hybrid DFT (HSE06) gives the (11-20) surface of MnHgSe2 (R-3m) (5.0 Å film) a total magnetic moment per atom of 0.8 μ_B/atom. DFT-PBEsol gives Ga7P3As2Sb2 (Cm) an a-axis lattice constant of 6.981 Å, a unit-cell parameter b of 4.026 Å and a unit cell dimension c of 23.17 Å. HSEsol gives a sheet of ScInS3 (P21/m) (1 layer) an electron band mass of 0.63 m0. PET-OMat-S (machine-learned potential) gives SrCaPd2Ga4Si2 (C2) a ΔE_f of -0.6 eV atom⁻¹.